We ran r²SCAN on orthorhombic LaLu3Ni4Sn2 (Amm2, no. 38) and found that its mean distance from Lu to its 6 nearest neighbours is 2.818 Å.
When LuSc5IrO12 (P1) is calculated with HSE, the mean distance from Lu to its 6 nearest neighbours is 2.227 Å.
We ran r²SCAN on Y2LuScS6 (C2/m) and found that its mean distance from Lu to its 6 nearest neighbours is 2.656 Å and its mean distance from Sc to its 6 nearest neighbours is 2.582 Å.
We ran HSE on Fr3Y2LuS6 (C2/m) and found that its mean distance from Lu to its 6 nearest neighbours is 2.739 Å and its mean distance from Y to its 6 nearest neighbours is 2.776 Å.
We ran r²SCAN on monoclinic Lu4Te2SeS (P2/m, no. 10) and found that its mean distance from Lu to its 6 nearest neighbours is 2.895 Å.